Computed values

| formula | symmetry | case | functional | remark | result |
|---|---|---|---|---|---|
| CaNbO4 | P-1 | - | hybrid DFT (HSE06) | without LO-TO splitting | highest phonon wavenumber at q = 0 (without LO–TO splitting) 1048 cm-1 |
| CoC₆N₆H₃ | P3̄1m, trigonal | (101̄0) surface, NM calculation | r²SCAN+rVV10 | may be polar | surface energy 1.0 J/m² |